DFT results

compound, symmetry, system, method, remark, isotropic ²⁷Al HFCC [MHz], axial part b of the aluminum-27 hyperfine interaction (A∥ = A_iso + 2b) [MHz]
wurtzite AlN, P63mc, "Ti on Al's site next to interstitial H, charge -2, spin 1, about Cs symmetry, nucleus: Al with 4 N at 1.82 to 1.91 Å, 3.07 Å from the atom with the most spin, mean of 2 alike", PBEsol on HSE06 geometries, the isotropic part lacks core polarization, 13.8, 0.49
alpha-alumina, -, "substitutional calcium impurity at the aluminum site next to a substitutional zinc impurity at the aluminum site, charge -1, spin 1/2, about C1 symmetry, nucleus: Al with 6 O at 1.82 to 1.97 Å, 1.97 Å from the atom with the most spin", HSE06 hybrid DFT, the isotropic part lacks core polarization, -16.0, 0.55